DFT results

formula; symmetry; system; functional; remark; change in fault energy per 1% of sites, estimated for a dilute random solid solution [mJ/m²]
Ru (ruthenium); Fm-3m, No. 225; Mn on Ru's site at the intrinsic stacking fault on (111); r2SCAN meta-GGA; this method missed its lab check; 9.2